formula  symmetry  theory  theoretical density [g/cc]  ΔE vs. competing phases [meV/atom]  E_coh [eV/atom]  density of states at the Fermi level [per eV per atom]
Zr2C  P42/mnm  DFT-r2SCAN  6.26  70  7.00  0.65